First-principles data

[GGA-PBEsol] Co3FeZn4 (P4/mmm, no. 123), (001)-plane biaxial strain: +3%, cell clamped out of plane: computed band gap E_g = 0.0 eV